NbInF₈ (Amm2, No. 38) by DD-RSH-CAM => theoretical smallest direct gap 9.761 eV, median energy of the optical transitions 16.22 eV